Computed values

- amorphous indium gallium zinc oxide (In:Ga:Zn = 3:1:2 in atomic ratio) with interstitial oxygen, site-averaged, EF at the CBM, relative to ½O₂: r²SCAN (remark: a learned potential made the glass; not checked against measurements, and a related check on crystals missed) E_f (q = 0) 0.74 eV, E_f (q = -2) -0.42 eV
- interstitial molecular O₂ in low-density amorphous InGaZnO₄ (ρ = 5.53 g/cm³), site next to a void, relaxing at q = 0 to triplet O₂ with no O–metal bonds, Fermi level at the CBM, referenced to gas-phase O₂: HSE (remark: a learned potential made the glass; not checked against measurements, and a related check on crystals missed; without dispersion; one site in one model; includes a lasting rearrangement of the glass) E_f (q = -2) -0.33 eV
- CH₃CH₂CH₂CH₂ adsorbed on Si-terminated TiSi₂(111) (Strukturbericht C54): RPBE//rev-vdW-DF2 (remark: the same calculation in rev-vdW-DF2 missed its lab check) formation energy relative to CH₄(g) and H₂(g) 3.14 eV
- cyclo[C(CCH)CHCH(O)CHCH] adsorbed on Ru(10-11): r2SCAN+rVV10//rev-vdW-DF2 (remark: the same calculation in rev-vdW-DF2 missed its lab check) reaction energy to form it from the gases CH₄, H₂O and H₂ 6.60 eV
- CH₂CHC/β-Mo₂N(001) (mixed Mo/N termination): r2SCAN+rVV10//rev-vdW-DF2 (remark: the same calculation in rev-vdW-DF2 missed its lab check; the program warned about an electronic state) formation energy relative to CH₄(g) and H₂(g) 2.43 eV
- +2 charged peroxide defect (self-trapped holes) in amorphous indium gallium zinc oxide (In:Ga:Zn = 2:1:2), within a few Å of an O site at EV, initially d(O–In) = 2.02, 2.08 Å and d(O–Zn) = 2.14 Å, EF = EC, vs. defect-free film: r²SCAN (remark: a learned potential made the glass; not checked against measurements, and a related check on crystals missed; one site in one model; includes a lasting rearrangement of the glass; the holes would rather be in the valence band) E_f (q = +2) 2.51 eV
- SiH adsorbed on Si-terminated CoSi2(111): rev-vdW-DF2 (remark: this method missed its lab check) formation energy relative to SiH₄(g) and H₂(g) -0.69 eV
- CH₂ on CH₃/Mo(110) at a precoverage of 7.1 CH₃/nm², slab cell with a surface area of 1.12 nm²: RPBE//rev-vdW-DF2 (remark: the same calculation in rev-vdW-DF2 missed its lab check on clean surfaces; the layer rearranges into a higher form than its reference, and a lower one may exist) formation energy relative to CH₄(g) and H₂(g) 1.47 eV, change in E_ads with respect to the pristine surface (positive = less strongly bound) 0.76 eV
- substitutional F on the O site in amorphous In-Ga-O (In:Ga = 1:5), O site, pre-defect bonds 1.82/1.85 Å to Ga and 2.13 Å to In, EF = EC, vs. ½F₂ and ½O₂: HISS (remark: a learned potential made the glass; not checked against measurements; one site in one model) E_f (q = +1) 0.61 eV
- an interstitial O2 molecule in amorphous Ga-Zn oxide (Ga:Zn = 1:5), mean over sites beside voids, Fermi level at the conduction band minimum, against O2 gas: HSE06 (relaxed in HSE06) (remark: a learned potential made the glass; not checked against measurements, and a related check on crystals missed; without dispersion) E_f (q = 0) 0.85 eV, E_f (q = -1) -0.11 eV, E_f (q = -2) -0.80 eV
- Sc(CH3)Br2 adsorbed on Al/Sc-terminated Al3Sc(111): r2SCAN+rVV10//rev-vdW-DF2 (remark: the same calculation in rev-vdW-DF2 missed its lab check) formation energy relative to Sc(s), HBr(g), CH₄(g) and H₂(g) -5.21 eV
- surface-bound AlHI on aluminum-terminated RuAl(100): rev-vdW-DF2 (remark: this method missed its lab check) ΔE_form with Al(s) and HI(g) as reference states -1.94 eV
- Ta((CH3)3CN)(N(CH3)2) adsorbed on Si-terminated TaSi2(10-12): r2SCAN+rVV10//rev-vdW-DF2 (remark: the same calculation in rev-vdW-DF2 missed its lab check) formation energy relative to Ta(s), CH₄(g), NH₃(g) and H₂(g) 2.37 eV
- interstitial H near the interfaces of the Si(001)/SiO₂/ZrO₂ stack, 6.5 Å into the Si from interface 1, the upper (001) face of Si against SiO2, bonded to 2 Si at charge +1, bonded to 1 Si at charge -1, Fermi level at the VBM of Si, against H2 molecules: HISS (remark: one site in one model; not checked against measurements) E_f (q = 0) 1.82 eV, E_f (q = -1) 2.80 eV
- SiCl₃ adsorbate on the Si termination of TiSi(210) (axis convention b < c < a): RPBE//rev-vdW-DF2 (remark: the same calculation in rev-vdW-DF2 missed its lab check) reaction energy to form it from the gases HCl, SiH₄ and H₂ -2.63 eV
- PH₂_ads on rhodium (111): r2SCAN+rVV10//rev-vdW-DF2 (remark: the same calculation in rev-vdW-DF2 missed its lab check; some starts fell apart, so it may be short-lived; the slab's lower magnetic state isn't used) formation energy relative to PH₃(g) and H₂(g) -2.28 eV
- CHCCHC surface species on NiSi(010) with Ni and Si in the outermost layer (axis lengths b < a < c): RPBE//rev-vdW-DF2 (remark: the same calculation in rev-vdW-DF2 missed its lab check; the surface itself rearranges) formation energy relative to CH₄(g) and H₂(g) 6.53 eV
- SiCl2F adsorbed on Ni-terminated δ-Ni2Si(100) (axes b < a < c): optB88-vdW//rev-vdW-DF2 (remark: the same calculation in rev-vdW-DF2 missed its lab check) E_f (vs. HF(g), SiH₄(g), HCl(g), H₂(g)) -4.42 eV
- single Cl-for-O substitution in an amorphous oxide with cation composition In:Ga:Zn = 5:1:3, O site, original bond lengths Zn–O 1.99 Å, In–O 2.08 Å, Zn–O 2.12 Å, In–O 2.19 Å, EF at the CBM, referenced to ½Cl₂ and ½O₂: HSE06 (relaxed in HSE06) (remark: a learned potential made the glass; not checked against measurements; one site in one model; may include the glass's own relaxation) E_f (q = +1) 1.22 eV
- single N-for-O substitution in an amorphous oxide with cation composition In:Ga:Zn = 10:1:1, averaged over sites, EF = CBM, ½N₂ and ½O₂ references: r²SCAN (remark: a learned potential made the glass; not checked against measurements, and a related check on crystals missed; a single hole may be bound too weakly) E_f (q = 0) 4.59 eV
- substitutional F on the O site in amorphous Ga-Zn-O (Ga:Zn = 1:2), oxygen position formerly bound to four zinc atoms at 1.95, 1.97, 2.00 and 2.02 Å, Fermi level at the bottom of the conduction band, relative to half a molecule each of F₂ and O₂: HISS (remark: a learned potential made the glass; not checked against measurements; one site in one model) E_f (q = +1) -0.31 eV
- surface-bound SiClOH on silicon-terminated tetragonal MoSi₂(112): rev-vdW-DF2 (remark: this method missed its lab check) E_f (vs. H₂O(g), SiH₄(g), HCl(g), H₂(g)) -2.27 eV
- CNH adsorbed on Al-terminated θ-CuAl2(001): r2SCAN+rVV10//rev-vdW-DF2 (remark: the same calculation in rev-vdW-DF2 missed its lab check) reaction energy to form it from the gases CH₄, NH₃ and H₂ 2.21 eV
- atomic C adsorbed on Ir(111) precovered with 3.9 CH per nm², 1.03 nm² cell: r2SCAN+rVV10//rev-vdW-DF2 (remark: the same calculation in rev-vdW-DF2 missed its lab check on clean surfaces) formation energy relative to CH₄(g) and H₂(g) 1.77 eV, change in E_ads with respect to the pristine surface (positive = less strongly bound) 0.36 eV